| Compound | Space group | Functional | Stiffness matrix element C44 [GPa] | ν_H | Polycrystalline longitudinal sound velocity [km/s] | v_t (polycrystal) [km/s] | θ_D from the mean sound velocity [K] |
|---|---|---|---|---|---|---|---|
| ordered Cd₀.₇₅Zn₀.₂₅S₀.₂₅Te₀.₇₅ | #160 | MACE-MPA-0 (machine-learned potential) | 12.52 | 0.334 | 3.362 | 1.677 | 175.9 |
| MgRh4Ge6 | I-42m | PET-OMAD-S (machine-learned potential) | 50.28 | 0.325 | 5.236 | 2.668 | 347.3 |